Computed values

fluorinated silica glass (SiOF) at 7 at.% F (simulated as Si36F8O68), reaction Si-O + H2S → Si-SH + H-O of one molecule with one Si-O bond, minimum encountered when sampling such bonds by r²SCAN on r²SCAN+rVV10 geometries (remark: the same calculation in r2SCAN+rVV10 missed its lab check on reaction energies; the glass is a bond-switching model) → E(product) − E(empty glass) − E(free molecule) 0.39 eV
the reaction SiH3Cl* → SiH2Cl* + H* on Si-terminated NbSi2(10-12) precovered with 13.7 Si per nm², 1.53 nm² cell by optB88-vdW//rev-vdW-DF2 (remark: not checked against measurements; the surface itself rearranges; the layer has a lower arrangement that the search missed) → energy of reaction with all species adsorbed separately -0.95 eV
hydroxylated rutile SnO2 (110) surface with terminal and bridging OH densities of 4.7 and 4.7 nm⁻² respectively, reaction O-H* + Ti(NMe2)4 → O-Ti(NMe2)3* + HNMe2 (first ligand exchange), slab model with a 1.29 nm² lateral cell by RPBE//r²SCAN+rVV10 (remark: not checked against measurements; sensitive to the slab's thickness) → energy of the separated products relative to the separated reactants -0.05 eV, pre-desorption reaction energy, from separated reactants to adsorbed products 0.53 eV, energy cost of desorbing the gaseous product from the surface -0.59 eV
amorphous Si3N4 substrate covered with NH2 at 4.3 per nm² and NH at 4.3 per nm², etch step (*N)3Si(NH2) + HF(g) → (*N)3SiF + NH3(g) (HF replacing NH2, with a neighbouring group of the surface as the proton's relay), initial d(Si-N) = 1.73, 1.73, 1.79, 1.79 Å at the reacting Si, 1.73 Å bond broken, cell area 1.16 nm² by rev-vdW-DF2//r²SCAN+rVV10 (remark: not checked against measurements; its edge-sharing tetrahedra may be unusually reactive; one patch of a glass that a learned potential made; one site of one small amorphous model; the surface is metastable, as it has a lower form) → ΔE_rxn with reactants and products at infinite separation -0.99 eV, energy change on forming the adsorbed products from the separated reactants -1.28 eV, energy required to desorb the volatile reaction product 0.30 eV